Calculated properties

The carbon-oxygen pair (C_i–O_i) in 4H-SiC (in its lowest form at each charge) was studied in DD-r2SCAN (remark: not checked against measurements), where its lowest principal value of the elastic dipole (positive if it expands the crystal) (charge +1, Fermi level at the valence band top) equals 10.5 eV, its middle principal value of the elastic dipole (positive if it expands the crystal) (charge +1, Fermi level at the valence band top) equals 16.5 eV and its highest principal value of the elastic dipole (positive if it expands the crystal) (charge +1, Fermi level at the valence band top) equals 53.9 eV.

Within DFT (PBEsol), the iron interstitial (Fe_i) in monoclinic HfO2 (in the lowest form on its migration path) (remark: a rival form or path lies close; the supercell may bias an open shell's anisotropy; not checked against measurements) is found to have a lowest principal value of the elastic dipole (positive if it expands the crystal) (charge +3, Fermi level at the valence band top) of 1.6 eV, a middle principal value of the elastic dipole (positive if it expands the crystal) (charge +3, Fermi level at the valence band top) of 6.8 eV and a highest principal value of the elastic dipole (positive if it expands the crystal) (charge +3, Fermi level at the valence band top) of 16.6 eV.